Computed values

gas-phase reaction Al(iPr-amd)Cl2 → Al(CH3)Cl2 + CH3CH(CH3)NCNCH(CH3)CH3, iPr-amd: N,N'-diisopropylacetamidinate by rev-vdW-DF2//PBE0-D3(BJ) (remark: not checked against measurements) -> enthalpy of reaction at 298 K 261.6 kJ/mol
W(110) with adsorbed AlHCl2 by rev-vdW-DF2 (remark: this method missed its lab check on binding energies) -> adsorption free energy in the harmonic approximation at 200 °C and 10 Pa -1.68 eV, adsorption free energy in the harmonic approximation at 300 °C and 10 Pa -1.43 eV, adsorption free energy in the harmonic approximation at 400 °C and 10 Pa -1.17 eV
the gas-phase reaction Si3H8 → SiH3SiH + SiH4 by optB88-vdW//PBE0-D3(BJ) -> enthalpy of reaction at 298 K 221.4 kJ/mol
monoclinic HfO2(001)/amorphous SiO2 stack, O vacancy with 2 La in place of 2 Hf beside it (charge 0; 0.9 Å into the monoclinic HfO2 from the interface; nearest its centre are La at 1.9 Å, La at 2.0 Å and O at 2.1 Å) in a stack by PBEsol on HSE06 geometries (remark: atoms' shifts narrowly missed their lab check; one small model of the interface; includes a wider rearrangement of the stack) -> initial-state Si 2p BE with the defect minus that without it, for one atom 4.8 Å from the defect center -0.13 eV
Ru(tmm)(CO)3 adsorbed on Ru(10-15), tmm: trimethylenemethane by rev-vdW-DF2 (remark: this method missed its lab check) -> E_ads (negative if bound) -4.77 eV, formation energy relative to Ru(s), CH4(g), H2O(g) and H2(g) 5.50 eV
c-elemental silicon, interstitial O atom adjacent to substitutional S, +1 charge state, S = 1/2, symmetry close to C1 by HSE06 -> total spin population on the O atoms 0.00 electrons, total spin population on the S atoms 0.06 electrons, total spin population on the Si atoms 0.93 electrons
intermetallic IrAl (100) [Pm-3m], outer planes as cut: Al/Ir/Al/Ir at depths of 0.0/1.5/3.0/4.5 Å by r2SCAN+rVV10//rev-vdW-DF2 (remark: not checked against measurements) -> surface energy per unit area (at mid-range chemical potentials) 3.02 J m⁻²
transition state of the gas-phase ligand exchange Pt(CH3)2(cod) + Si2H6 → PtH(CH3)(cod) + CH3SiH2SiH3, singlet path, step 1 of 2; cod: 1,5-cyclooctadiene by ωB97X-D3(BJ) -> distance between the Pt and C atoms whose bond is broken in the reaction 2.15 Å, Mayer bond order of the reaction's scissile Pt–C bond 0.89, distance between the Si and H atoms whose bond is broken in the reaction 1.58 Å, Mayer bond order of the reaction's scissile Si–H bond 0.72, Pt–H distance (bond formed in the reaction) 1.81 Å, Mayer bond order of the Pt–H bond formed in the reaction 0.22